Computed values

We ran harmonic transition-state theory on r2SCAN+rVV10//rev-vdW-DF2 on H–Si bond scission of SiH* to H* + Si* over Rh(100) (remark: the same calculation in rev-vdW-DF2 missed its lab check on barriers; the saddle is mainly another motion than the bond's breaking) and found that its log10 of the forward rate constant in s⁻¹ (200 °C) is 7.4, its log10 of the forward rate constant in s⁻¹ (300 °C) is 8.4, its log10 of the forward rate constant in s⁻¹ (400 °C) is 9.1 and its log10 of the backward rate constant in s⁻¹ (300 °C, per site at unit coverages) is 5.7.
We ran harmonic transition-state theory on optB88-vdW//rev-vdW-DF2 on the surface reaction N(CH3)2* → CH3NCH2* + H* over θ-CuAl2(101) (Al/Cu termination) (remark: the same calculation in rev-vdW-DF2 missed its lab check on barriers) and found that its log10 of the forward rate constant in s⁻¹ (200 °C) is -1.4, its log10 of the forward rate constant in s⁻¹ (300 °C) is 1.2, its log10 of the forward rate constant in s⁻¹ (400 °C) is 3.0 and its log10 of the backward rate constant in s⁻¹ (300 °C, per site at unit coverages) is 4.5.
When Al(Me-amd)(CH3)2* dissociation into Al(Me-amd)(CH3)* and CH3* on Al/Ru-terminated RuAl(110) (Me-amd: N,N'-dimethylacetamidinate) is calculated with harmonic transition-state theory on r2SCAN+rVV10//rev-vdW-DF2 (remark: the same calculation in rev-vdW-DF2 missed its lab check on barriers; the slab's lower magnetic state isn't used), the log10 of the forward rate constant in s⁻¹ (200 °C) is 10.1, the log10 of the forward rate constant in s⁻¹ (300 °C) is 10.6, the log10 of the forward rate constant in s⁻¹ (400 °C) is 10.9, the log10 of the backward rate constant in s⁻¹ (300 °C, per site at unit coverages) is 6.2 and the log10 of the reaction probability per collision from the gas (300 °C) is 0.0.
When CH3OH* → CH2OH* + H* on Mo(110) precovered with 1.7 C6H6/nm² (slab area 1.75 × 10⁻¹⁴ cm² per cell) is calculated with harmonic transition-state theory on r2SCAN+rVV10//rev-vdW-DF2 (remark: the same calculation in rev-vdW-DF2 missed its lab check on clean surfaces' barriers), the log10 of the forward rate constant in s⁻¹ (200 °C) is 6.5, the log10 of the forward rate constant in s⁻¹ (300 °C) is 7.5, the log10 of the forward rate constant in s⁻¹ (400 °C) is 8.2 and the log10 of the backward rate constant in s⁻¹ (300 °C, per site at unit coverages) is 0.9.
We ran harmonic transition-state theory on r2SCAN+rVV10//rev-vdW-DF2 on SiH2I2* → SiHI2* + H* on the Si-terminated MnP-type RhSi(011) surface (b < a < c setting) with 12.6 Si nm⁻² preadsorbed (slab area 1.58 × 10⁻¹⁴ cm² per cell) (remark: the same calculation in rev-vdW-DF2 missed its lab check on clean surfaces' barriers; the search may have missed a lower arrangement of the layer) and found that its log10 of the forward rate constant in s⁻¹ (200 °C) is 9.5, its log10 of the forward rate constant in s⁻¹ (300 °C) is 10.1, its log10 of the forward rate constant in s⁻¹ (400 °C) is 10.4, its log10 of the backward rate constant in s⁻¹ (300 °C, per site at unit coverages) is 1.8 and its log10 of the reaction probability per collision from the gas (300 °C) is -1.3.
When the reaction Ir(EtCp)(cod)* → Ir(cyclo[C(CHCH3)CHCHCHCH])(cod)* + H* on Ir(111) precovered with 5.6 CO per nm² (1.61 nm² cell, cod: 1,5-cyclooctadiene) is calculated with harmonic transition-state theory on r2SCAN+rVV10//rev-vdW-DF2 (remark: the same calculation in rev-vdW-DF2 missed its lab check on clean surfaces' barriers; the barrier may be too high, as the path starts above the reactants' lowest state; only an estimate, as no saddle converged; may be too fast, as any rise to the separated fragments isn't counted), the log10 of the forward rate constant in s⁻¹ (200 °C) is 3.3, the log10 of the forward rate constant in s⁻¹ (300 °C) is 5.0 and the log10 of the forward rate constant in s⁻¹ (400 °C) is 6.2.
We ran harmonic transition-state theory on RPBE//rev-vdW-DF2 on the reaction Co(tmeda)Cl2* → Co(CH3N(CH3)CH2CHN(CH3)CH3)Cl2* + H* on Si-terminated CoSi2(111) precovered with 5.4 CH3 per nm² (1.49 nm² cell, tmeda: tetramethylethylenediamine) (remark: the surface itself rearranges; only an estimate, as no saddle converged; may be too fast, as any rise to the separated fragments isn't counted) and found that its log10 of the forward rate constant in s⁻¹ (200 °C) is -3.7, its log10 of the forward rate constant in s⁻¹ (300 °C) is -1.0 and its log10 of the forward rate constant in s⁻¹ (400 °C) is 1.0.
We ran harmonic transition-state theory on r2SCAN+rVV10//rev-vdW-DF2 on the reaction Ni(acac)2* → Ni(acac)* + acac* on Ni/Si-terminated NiSi(111) precovered with 2.6 Si per nm² (1.54 nm² cell, acac: acetylacetonate) (remark: the same calculation in rev-vdW-DF2 missed its lab check on clean surfaces' barriers; DFT didn't follow the whole path; may be too fast, as any rise to the separated fragments isn't counted) and found that its log10 of the forward rate constant in s⁻¹ (200 °C) is 11.7, its log10 of the forward rate constant in s⁻¹ (300 °C) is 11.9, its log10 of the forward rate constant in s⁻¹ (400 °C) is 12.0 and its log10 of the reaction probability per collision from the gas (300 °C) is 0.0.
We ran harmonic transition-state theory on optB88-vdW//rev-vdW-DF2 on the reaction Ti(CH3CH(CH3)O)4* → Ti(CH3CH(CH3)O)3* + CH3CH(CH3)O* on Si-terminated C54-TiSi2(111) precovered with 2.8 CH3CH(CH3)O per nm² (slab area 1.82 × 10⁻¹⁴ cm² per cell) (remark: the same calculation in rev-vdW-DF2 missed its lab check on clean surfaces' barriers; the surface itself rearranges; the search may have missed a lower arrangement of the layer; may be too fast, as any rise to the separated fragments isn't counted) and found that its log10 of the forward rate constant in s⁻¹ (200 °C) is -5.1, its log10 of the forward rate constant in s⁻¹ (300 °C) is -2.5, its log10 of the forward rate constant in s⁻¹ (400 °C) is -0.7 and its log10 of the reaction probability per collision from the gas (300 °C, if the layer doesn't block it) is -10.2.
When the surface reaction SiF(a) → F(a) + Si(a) on Si-terminated HfSi(210), indexed with b < c < a is calculated with harmonic transition-state theory on optB88-vdW//rev-vdW-DF2 (remark: the same calculation in rev-vdW-DF2 missed its lab check on barriers), the log10 of the forward rate constant in s⁻¹ (200 °C) is 11.1, the log10 of the forward rate constant in s⁻¹ (300 °C) is 11.4, the log10 of the forward rate constant in s⁻¹ (400 °C) is 11.6 and the log10 of the backward rate constant in s⁻¹ (300 °C, per site at unit coverages) is 5.9.
When the reaction Al(CH3CH(CH2)CH3)2(dmap)* → Al(CH3CH(CH2)CH3)(dmap)* + CH3CH(CH2)CH3* on Al/Cu-terminated η2-CuAl(001) (axes b < c < a) (dmap: 1-dimethylamino-2-propoxide) is calculated with harmonic transition-state theory on RPBE//rev-vdW-DF2, the log10 of the forward rate constant in s⁻¹ (200 °C) is 10.4, the log10 of the forward rate constant in s⁻¹ (300 °C) is 10.8, the log10 of the forward rate constant in s⁻¹ (400 °C) is 11.1, the log10 of the backward rate constant in s⁻¹ (300 °C, per site at unit coverages) is 5.1 and the log10 of the reaction probability per collision from the gas (300 °C) is -8.4.
When the reaction SiCl4* → SiCl3* + Cl* on Si-terminated tetragonal WSi2(112) precovered with 4.0 N(CH3)2 per nm² (slab area 1.24 × 10⁻¹⁴ cm² per cell) is calculated with harmonic transition-state theory on rev-vdW-DF2 (remark: this method missed its lab check on clean surfaces' barriers; the barrier may be too low, as DFT didn't follow the whole path; may be too fast, as any rise to the separated fragments isn't counted), the log10 of the forward rate constant in s⁻¹ (200 °C) is 4.4, the log10 of the forward rate constant in s⁻¹ (300 °C) is 6.0, the log10 of the forward rate constant in s⁻¹ (400 °C) is 7.1 and the log10 of the reaction probability per collision from the gas (300 °C, if the layer doesn't block it) is -7.1.